DFT results

* strontium copper bismuth antimonide Sr$_2$Cu$_2$BiSb in P-4m2: PBEsol C$_{33}$ 109.7 GPa, C$_{44}$ 10.01 GPa, Hill-averaged Poisson ratio 0.327, v$_L$ (polycrystal) 3.340 km/s, polycrystalline shear wave velocity 1.692 km/s, Debye characteristic temperature from elastic data 191.7 K